DFT results

r²SCAN ΔSCF on r²SCAN+rVV10 geometries run on amorphous SiO2 with 4.1 Si-CH3 per nm², C atom (in a molecule with no bond to the surface; bonded to H and 2 C; one of 5 alike) of intact adsorbed benzaldehyde, coverage 0.69 per nm² (remark: not checked against measurements; one small patch, and a learned potential made the glass; at best metastable, as a reacted form is lower) finished: core-level C 1s binding-energy shift (relative to C bonded to H and 2 C in gaseous benzaldehyde, 1.38 and 1.40 Å from its heavy neighbours) = -0.96 eV, initial-state part of the C 1s shift (relative to C bonded to H and 2 C in gaseous benzaldehyde, 1.38 and 1.40 Å from its heavy neighbours) = -0.12 eV, final-state (screening) part of the C 1s shift (relative to C bonded to H and 2 C in gaseous benzaldehyde, 1.38 and 1.40 Å from its heavy neighbours) = -0.84 eV